First-principles data

| formula | case | method | remark | result |
|---|---|---|---|---|
| bond-breaking step MoOCl3* → MoCl3* + oxygen adatom on molybdenum (110) with a preadsorbed CH3 density of 7.1 nm⁻² | 1.12 nm² cell | rev-vdW-DF2 | the saddle has no imaginary mode on a rigid slab; the layer rearranges into a higher form than its reference, and a lower one may exist; further bonds break past the saddle | Mo-O distance in the transition state (breaking bond) 3.16 Å; net Bader charge on the adsorbate in the transition state -1.82 e; zero-point correction to the forward barrier 0.00 eV |
| reaction Mo(CO)* → Mo* + CO* on Mo/Si-terminated tetragonal MoSi2(110) | - | rev-vdW-DF2 | - | Mo-O distance in the transition state (breaking bond) 2.88 Å; magnitude of the transition state's imaginary frequency (rigid slab) 44 cm-1; net Bader charge on the adsorbate in the transition state -0.55 e; zero-point correction to the forward barrier 0.00 eV |